DFT results

- Ca6Ag2Zn (Fmmm): r2SCAN average Ca Bader charge 1.15 e, average Ag Bader charge -2.33 e, average Zn Bader charge -2.22 e
- Tl3PaV2S6 (C2/m): r²SCAN shifted to the HSE06 gap long-wavelength limit of the optical refractive index n_∞ 3.03, high-frequency relative permittivity 9.16, real refractive index (589 nm) 3.34, static electronic birefringence 0.037, birefringence Δn at 589 nm 0.440, E_onset (direct absorption, α = 1/μm) 1.29 eV
- Cs2AuPS4 (Pbcm): r²SCAN+rVV10 elastic modulus c11 31.6 GPa, elastic modulus c12 10.2 GPa, elastic modulus c13 5.0 GPa, elastic modulus c22 45.6 GPa, elastic modulus c23 9.5 GPa, elastic modulus c33 40.3 GPa
- GdVO3 (P-1): r²SCAN+U elastic modulus c24 -10.0 GPa, elastic modulus c25 -16.2 GPa, elastic modulus c26 2.1 GPa, elastic modulus c34 -3.7 GPa, elastic modulus c35 -6.6 GPa, elastic modulus c36 -0.7 GPa
- Mg2Ag3Ga3 (Pmmm): r2SCAN reflectance at 450 nm 76 %, reflectance at 550 nm 74 %, reflectance at 633 nm 72 %, reflectance at 650 nm 73 %
- Th3SnN3 (C2/m): HSE06 calculated VBM–CBM gap 0.00 eV
- C18H14O (P2_1): r²SCAN+rVV10 number of electrons in occupied 2p states per C atom 2.8, centroid of the occupied C 2p PDOS (E_VBM = 0) -4.88 eV, number of electrons in occupied 1s states per H atom 0.7, centroid of the occupied H 1s PDOS (E_VBM = 0) -6.23 eV, number of electrons in occupied 2p states per O atom 4.7, centroid of the occupied O 2p PDOS (E_VBM = 0) -4.64 eV
- La4In5Ge2 (P2/m): r2SCAN DOS at the Fermi level 0.56 per eV per atom